DFT results

| Compound | Symmetry | System | Method | Remark | Average electron effective mass [m0] |
|---|---|---|---|---|---|
| Rb12IClBr10 | C2/m | - | DFT-PBEsol | - | 0.31 |
| Al2 In1 N6 Sc3 | P31m | on the lattice of Ga3Al2InN6 | DFT-PBEsol | - | 0.36 |
| MgZnSn2O6 | R3 | +1% biaxial strain in the (11-20) plane | DFT-PBE | - | 0.23 |
| cubic rubidium hexafluorosilicate | - | +0.5% uniaxial strain along [001] | DFT-PBEsol | - | 0.53 |
| Mo1 O9 W2 | Cmmm | -0.75% uniaxial strain along [001] | DFT-PBEsol | doubtful: the gap is so narrow that the bands may be inverted | 0.22 |
| Al5 P3 Sb2 | R3m | - | PBE+D3(BJ) | doubtful | 0.35 |
| Ba1 Cl6 Cs2 Pb1 | P4/mmm | - | GLLB-SC | - | 0.44 |
| Cl8 Ga1 Ta1 | P2 | - | LAK | doubtful | 4.31 |